Ag3O [P-31m] was studied in r²SCAN+rVV10, where its total magnetic moment per atom equals 0.00 μB/atom.
Within r²SCAN+rVV10, averaged at 300 K, the barium indium selenide BaIn₂Se₄ [Pnma] is found to have a mean hole effective mass m_h* of 1.83 m_e.
Within anisotropic Eliashberg theory in PBEsol, SrNbO3 [Pnma] is found to have an anisotropic Eliashberg T_c of 0.0 K.
the indium tin iodide InSn₂I₅ [I4/mcm] was studied in r²SCAN+rVV10 (remark: without LO-TO splitting), where its highest Γ-point phonon frequency equals 137 1/cm.
Ga₃NbO₁₄Ra₃Si₂ [P1] was studied in r²SCAN, of the electrons alone, at long wavelengths, where its refractive index (RI) equals 1.850 and its optical birefringence equals 0.051.
the Ta-Ga compound Ta₃Ga₂ [P4/mbm] was studied in r²SCAN+rVV10, where its width of the energy window where the principal components of Re ε differ in sign equals 0.00 eV, its C*_ab equals 2, its lightness L* equals 75, its colour coordinate a* equals 1, its CIE b* equals 2 and its smallest principal plasma frequency ħω_p equals 3.28 eV.
Within PBEsol, O₂₁P₆SiTh₂ [P1̄] is found to have a formation energy from the elements of -2.65 eV/atom.
Within r²SCAN+rVV10, 1T-titanium ditelluride [P3̄m1] is found to have a ⟨σ_abs⟩/V over the 700–1350 nm band for a small sphere in H₂O of 6.5 μm² per μm³ and a ⟨σ_abs⟩/V over the 400–700 nm band for a small sphere in H₂O of 14.5 μm² per μm³.